Computed values

crystal & space group & case & method & result \\
\hline
zinc-blende ZnS & - & +1.5% strain applied along the [111] axis & PBE+D3(BJ) & strain energy 1.625 meV atom⁻¹; uniaxial tensile stress (negative in compression) 1.782 GPa \\
cubic BZO & Pm$\bar{3}$m & +1% (111) biaxial strain & PET-MAD-S 1.6 (machine-learned potential) & strain energy 2.708 meV atom⁻¹; mean in-plane stress σ$_∥$ (positive = tensile) 2.890 GPa \\
TiGeO4 & Cmmm & +1% biaxial strain in the (010) plane & GGA-PBE & strain energy 3.621 meV atom⁻¹; mean in-plane stress σ$_∥$ (positive = tensile) 5.524 GPa \\
trigonal tellurium & - & -2% (0001) biaxial strain & GGA-PBEsol & strain energy 4.263 meV atom⁻¹; mean in-plane stress σ$_∥$ (positive = tensile) -0.974 GPa \\
CsCl-type BeNi & - & (001) in-plane biaxial strain of +1.6%, no out-of-plane cell relaxation & PET-MAD-S 1.6 (machine-learned potential) & strain energy 5.567 meV atom⁻¹; mean in-plane stress σ$_∥$ (positive = tensile) 6.199 GPa \\
defect chalcopyrite ZnGa2Se4 & I-4 & +3% biaxial strain in the (001) plane, other dimensions held & PET-OMat-S+D3(BJ) (machine-learned potential) & strain energy 11.48 meV atom⁻¹; mean in-plane stress σ$_∥$ (positive = tensile) 2.409 GPa \\
boron nitride & P$\bar{6}$m2 & +2% (0001) biaxial strain & GFN1-xTB (tight binding) & strain energy 23.42 meV atom⁻¹; mean in-plane stress σ$_∥$ (positive = tensile) 19.41 GPa \\
Ti$_3$V$_2$N$_5$ & R$\bar{3}$m & +3% [0001] uniaxial strain, lateral dimensions fixed & GFN1-xTB (tight binding) & strain energy 8.090 meV atom⁻¹; uniaxial tensile stress (negative in compression) 8.313 GPa \\
rutile stannic oxide & P4$_2$/mnm & -1.5% (001) biaxial strain & rigid-ion Morse (force field) & strain energy 7.067 meV atom⁻¹; mean in-plane stress σ$_∥$ (positive = tensile) -6.430 GPa \\
TaNb$_3$S$_4$Se$_4$ & P3m1 & +3.6% (0001) biaxial strain & PBE+D3(BJ) & strain energy 32.11 meV atom⁻¹; mean in-plane stress σ$_∥$ (positive = tensile) 6.859 GPa \\
Ga$_5$AlN$_2$P$_4$ & Cm & -3% strain applied along the [010] axis & MACE-MPA-0 (machine-learned potential) & strain energy 5.192 meV atom⁻¹; uniaxial tensile stress (negative in compression) -3.094 GPa \\
InGaPAs & R3m & -1.5% strain applied along the [11$\bar{2}$0] axis & MACE-MPA-0 (machine-learned potential) & strain energy 1.397 meV atom⁻¹; uniaxial tensile stress (negative in compression) -1.195 GPa \\